First-principles data

amorphous SiO2 with 4.1 OH/nm², reaction PhSH → SPh* + H* (by S-H scission, opening one of the surface's Si-O bonds; PhSH = benzenethiol), A = 1.45 nm² per cell | r2SCAN+rVV10 (remark: one patch of a glass that a learned potential made; the slab has a lower form) | Bader net atomic charge of the reacting O at the saddle point -1.56 e | Bader net atomic charge of the reacting Si at the saddle point 3.24 e | Bader net atomic charge of the reacting S at the saddle point -0.42 e | Bader net atomic charge of the reacting H at the saddle point 0.43 e
B-doped polar orthorhombic Hf0.5Zr0.5O2 (Pca2₁) with B on 12.5% of cation sites and charge-compensating vacancies on 3.12% of O sites, fully relaxed, single Hf14Zr14B4O62 SQS | HSE06 on r2SCAN+rVV10 geometries (remark: not checked against measurements) | theoretical band gap (counting any defect levels) 5.17 eV
hydroxylated α-Al2O3(0001) termination with 15.3 μ-OH/nm², B atom (in BCl2; bonded to 2 Cl, and to O of the surface) of the adsorbed product of the step O-H* + BCl3 → O-BCl2* + HCl, surface coverage 0.73 nm⁻² | r2SCAN on r2SCAN+rVV10 geometries (remark: the product may have lower forms; less sure, as electrons probably drifted into a level that the hole pulls down) | QTAIM charge of B in the presence of the core hole, including the hole's charge 1.23 e | Bader electron gain ΔN of the adsorbate in response to core ionization (overestimates the transferred charge) 0.60
clean (0001) surface of ruthenium, (cyclopentadienyl)tris(dimethylamido)hafnium adsorbed on a full inhibitor layer of 1,3-dimethylimidazol-2-ylidene (bound by IMe → C5H7N2* + ½ H2; 3.8 per nm²), less one molecule per cell,, A = 1.57 nm² per cell | rev-vdW-DF2//r2SCAN+rVV10 (remark: not checked against measurements) | adsorption energy of the intact molecule, negative when bound -0.95 eV
outward diffusion of O at the Ru/Si-terminated CsCl-type RuSi(110) surface, 1.4 O atoms/nm², from its most stable site 2.15 to 4.3 Å deep to that up to 2.15 Å deep | rev-vdW-DF2 (remark: not checked against measurements) | overall barrier height excluding zero-point energy 0.50 eV | ZPE correction to the activation energy -0.03 eV | attempt frequency at 300 °C 8.1e+12 s⁻¹
amorphous indium gallium zinc oxide with an atomic ratio of In:Ga:Zn = 1:3:2, Ga atom (with a share of the trapped electrons; neighbours O at 1.98, 1.99 and 2.02 Å; nearest metal Zn at 2.50 Å; 1.62 Å from the defect) at an O vacancy holding one H (charge -1; as H on metal; the missing O was bonded to 1 In, 1 Ga and 2 Zn; nearest metals Zn at 1.4 Å, Ga at 1.6 Å, Zn at 2.3 Å, In at 2.4 Å and Ga at 3.4 Å) | r2SCAN ΔSCF (remark: not checked against measurements; a learned potential made the glass; it may ionize in a larger cell; metals trap two of the electrons, and in HSE06 such forms are almost never as stable as charge +1; without the cell's charged background, about 0.2 eV higher per unit of positive charge) | gallium 2p core-level binding energy minus its mean value in the film without defects -0.56 eV
zinc-blende ZnS, vacancy-mediated chlorine diffusion on the sulfur sublattice, path: the lowest for long-range travel, charge +1 | DFT-HSE06 (remark: not checked against measurements) | migration energy 2.50 eV
reaction Co(acac)3* + H* → Co(acac)2* + Hacac* on Co/Si-terminated CoSi(100), Hacac: acetylacetone (enol), acac: acetylacetonate | RPBE//rev-vdW-DF2 (remark: this method puts whole depositions too far uphill) | ΔE_rxn (species adsorbed separately) -0.98 eV
diamond cubic elemental silicon (Fd-3m), arsenic-vacancy complex (VSi–AsSi), net spin moment: 0 μB for charge +1, 1 μB for charge 0 | HISS (remark: such values missed their lab check) | vertical transition energy for radiative electron capture, initial charge state +1 0.93 eV | vertical excitation energy from the defect level to the CBM, initial charge state 0 1.28 eV | vertical luminescence energy for valence-band hole capture, initial defect charge 0 0.13 eV | vertical photoionisation energy for hole release from charge state +1 0.49 eV
the aqueous conversion of [Mg(HO2)(OH)(H2O)3] (trigonal bipyramidal, singlet, ligand bound by 1 O, protonated at O) to [Mg(H2O2)(OH)2(H2O)2] (trigonal bipyramidal, singlet, ligand bound by 1 OH, protonated at O and coordinated O), balanced by liquid water; ligand, in any protonation state: peroxide | r2SCAN-D4/SMD//B3LYP-D4 with no outer waters (remark: not checked against measurements) | standard free energy change ΔG° at 25 °C -1.1 kJ/mol
slab model of the monoclinic Hf0.5Zr0.5O2 (-111) surface (P21/c, free-standing, 5 cation layers), alternating Hf and Zr planes, 4 O per surface per 44 Å² cell replaced by 2 F each | r2SCAN+rVV10 (remark: not checked against measurements) | mean bond length of F bound to 3 cations (inside the film) 2.29 Å | mean Bader charge of F bound to 3 cations (inside the film) -0.80 e
H*-assisted removal of one ligand from Rh(acac)2* as Hacac* to leave Rh(acac)* on Rh(211), Hacac: acetylacetone (enol), acac: acetylacetonate | optB88-vdW//rev-vdW-DF2 (remark: this method puts whole depositions too far uphill) | ΔE_rxn (species adsorbed separately) -0.12 eV
amorphous indium gallium zinc oxide with an atomic ratio of In:Ga:Zn = 1:1:4, H atom (neighbours Zn at 1.65 Å (which has 3 O), Zn at 1.87 Å (4 O); nearest O at 2.53 and 2.72 Å) at interstitial H (charge -1; as H on metal; nearest metals Zn at 1.6 Å, Zn at 1.9 Å, Zn at 2.6 Å, Zn at 2.8 Å and Zn at 2.9 Å) | HSE06 on r2SCAN geometries (remark: such values missed their lab check, which had only other elements; a learned potential made the glass; usually not the lowest form at this charge; includes a lasting rearrangement of the glass) | ²H quadrupolar coupling constant (C_Q) 0.057 MHz | electric field gradient asymmetry parameter 0.29
the gas-phase reaction NbCl4(NMe2) → NbCl4 + NMe2 | a collision-limit estimate on PBE0-D3(BJ) (remark: not checked against measurements) | upper bound on log10(k∞/s⁻¹) at 200 °C -6.3 | upper bound on log10(k∞/s⁻¹) at 300 °C -1.9 | upper bound on log10(k∞/s⁻¹) at 400 °C 1.2
monoclinic (P21/c) Hf0.5Zr0.5O2 with Si on 18.8% of the cation sites, stress-free, one quasi-random Hf13Zr13Si6O64 cell | r2SCAN+rVV10 (remark: the monoclinic phase is strongly distorted) | monoclinic β angle 96.8 deg | average volume per cation 33.59 Å^3
gaseous TiCpBr, name: bromo(cyclopentadienyl)titanium | ωB97M-V//ωB97X-D3(BJ) (remark: not checked against measurements) | vertical ionization potential 6.94 eV | adiabatic ionization energy (AIE) 6.86 eV | E(neutral) − E(anion) with both at the neutral equilibrium geometry 0.45 eV
an extra Ru atom in amorphous La2Si2O7, charge 0, mean over cells | DFT-r2SCAN (remark: a learned potential made the glass) | QTAIM charge of Ru at the transition state of migration 0.24 e | total magnetic moment at the transition state of migration 1 μB | distance between Ru and the closest neighboring atom in the activated state of migration 2.14 Å | elastic strain energy of the glass network at the migration transition state 1.03 eV
Al-Re compound Al6Re (Cmcm) | r2SCAN + defect scattering theory (remark: not checked against measurements; this defect holds the excess only above a site fraction of about 4e-09 at 400 °C; only the initial slope, as a whole at.% may add far less) | residual resistivity per at.% of excess Re (dilute limit, with Re on Al's site as the compensating defect, at the 8f Al site) 97.4 μΩ cm
non-crystalline InGaZnO4, O atom (bonded to 1 In and 3 Zn; 2.50 Å from the defect) at an O vacancy holding two H (charge 0; as two H on metals; the missing O was bonded to 2 Ga and 1 Zn; nearest metals Ga at 1.9 Å, Zn at 2.1 Å, Ga at 2.5 Å, Ga at 3.1 Å and Zn at 3.4 Å) | DFT-r2SCAN (remark: such values missed their lab check; a learned potential made the glass) | ¹⁷O quadrupole coupling constant (C_Q) -2.48 MHz | electric field gradient asymmetry parameter 0.68
the gas-phase dissociation ZnHF⁻ → ZnF + H⁻ | ωB97M-V//ωB97X-D3(BJ) (remark: not checked against measurements) | ΔE of dissociation at 0 K 2.76 eV
dissociation of adsorbed SiH2Cl into adsorbed SiHCl and H on Ni(111) | r2SCAN+rVV10//rev-vdW-DF2 (remark: not checked against measurements) | ΔE_rxn (species adsorbed separately) -0.04 eV
Cl on S's site in free-standing monolayer MoS2 (2H) under 2% biaxial tension | r2SCAN+rVV10 (remark: not checked against measurements) | neutral-defect formation energy versus Cl2(g) and α-S 0.87 eV
aqueous cleavage of the In-O bond of In(OH)2(H2O)-OGa(OH)2(H2O) (a cluster model of an oxide of In, Ga, Zn or Sn, such as IGZO or ITO) by HF with H3O⁺, explicit solvation by 3 extra waters, 1 molar etchant in preassociated form, bond from metal to entering group formed first | ωB97M-V/C-PCM//B3LYP-D4 (remark: this method missed its lab check; the change with temperature is unreliable; the metal has fewer neighbors than in many solids, so may react far more easily than its film; the metal may hold too few waters; ωB97M-V's barriers on metals are below measured ones; forms with a further bridge, which can be much lower, were left out) | decadic logarithm of the Eyring–Polanyi rate per bond in s⁻¹ at 80 °C with the pre-formed etchant complex at 1 mol dm⁻³ 3.2
initially bare RuAl(110), after adsorbing 4.0 Cl per nm², removal of one surface atom as Ru(g), 1.00 nm² cell | rev-vdW-DF2//r2SCAN+rVV10 (remark: not checked against measurements; an upper bound; r2SCAN+rVV10's magnetism here may be an artefact) | removal energy of the most easily removed site found, with surface species providing any ligands 7.38 eV